DFT results

HfO₂ [#29], (Al(Hf)–F(O)) defect complex, charge -1, spin 1/2, on the O site with 3 Hf at a mean 2.10 Å, about C1 symmetry, nucleus: Hf with 7 O at 2.05 to 2.28 Å, 3.24 Å from the atom with the most spin by DD-PBE0 on HSE06 geometries (remark: this charge is never the stable one; the electron may be partly the host's own) => net spin within the atom's Voronoi cell 0.215 electrons